Calculated properties

## (010) GaIn5As6 surface (Cm), 19.5 Å film
DFT (PBE) results
average nearest-neighbor distance ⟨d_NN⟩: 2.598 Å
distance between the top and bottom atomic planes of the slab: 17.97 Å
shortest nearest-neighbor distance: 2.499 Å

## Al2Ti3N5 (C2/m)
DFT (r2SCAN) results
average volume per atom: 9.0 Å³ per atom

## Mo3W2Si3 (Ibam)
DFT (PBE) results
mean density of states in a window of roughly ±0.4 eV centred on E_F: 0.595 states/eV per atom

## (0001) hexagonal Na3Sb surface, 9.5 Å film
DFT (PBE) results
calculated band gap E_g: 0.57 eV
measured: Na3Sb (hexagonal, Na3As type, P63/mmc): band gap 1.1 eV (n-type)

## GeC (P3m1), neutral Ge-site vacancy (site 3 of 5), 30-atom cell
hybrid DFT (HSE06) results
remark: doubtful: the moment doesn't fit the electron count, so bands are partly filled on this k-mesh
calculated width of the largest electronic gap close to E_F: 0.912 eV
calculated E_gap (HOMO-LUMO): 0.000 eV
net spin magnetization integrated over the cell: 0.667 μB
largest local magnetic moment (spin contribution): 0.391 μB

## In3Pd2 (P-3m1)
DFT (PBE) results
a-axis lattice constant: 4.610 Å
c-axis length: 5.621 Å
measured: a = 4.53, c = 5.5 Å (D5_13 type)

## YSc4N5 (C2/m), (100) surface, 9.4 Å film
DFT (PBE) results
average nearest-neighbor distance ⟨d_NN⟩: 2.103 Å
distance between the top and bottom atomic planes of the slab: 7.891 Å
shortest nearest-neighbor distance: 2.019 Å

## GaAl5As6 (Pmm2), neutral As-on-Al antisite (site 3 of 3), 24-atom cell, from the pure elements
SevenNet-l3i5 (machine-learned potential) results
defect formation energy: 1.58 eV